Simulation summary

Q: What does r²SCAN+rVV10 give for an N atom (in N2; bonded to N) of reacted N2O (split into N2 (on Pt) and O (on Pt)) on pristine platinum (111) substrate (coverage 0.94 per nm²) (remark: other products may be lower)?
A: The bond length N-N is 1.10 Å and the height above the adsorbate-free surface's top heavy atom is 3.2 Å.

Q: What does RPBE at r²SCAN's lattice give for interstitial nitrogen (N(i)) in BN (F-43m, no. 216) (charge 0, D2 but nearly D2d symmetry)?
A: The bond length N-N (at the defect) is 1.275 Å.